DFT results

Q: What does DFT (PBEsol) give for ordered Sc₀.₇₅In₀.₂₅N in P4̄3m (ε_biax = +1% in the (111) plane, all other strains zero)?
A: The theoretical Eg^dir is 2.011 eV.